Calculated properties

crystal	case	functional	remark	shortest Cl–Si distance between the molecule and the surface (Cl in the molecule, Si in the surface) [Å]	shortest Mo–O distance between the molecule and the surface (Mo in the molecule, O in the surface) [Å]	maximum relative elongation of the molecule's Mo–Cl bonds on adsorption [%]	Bader net charge of the adsorbate [e]
amorphous SiO2 after drying, with exposed, strained Si and a free OH coverage of 1.4 per nm²	MoCl5 adsorbed, in-plane cell area 1.45 nm²	r²SCAN+rVV10	one patch of a glass that a learned potential made; the slab has a lower form	2.30	2.22	14	-0.01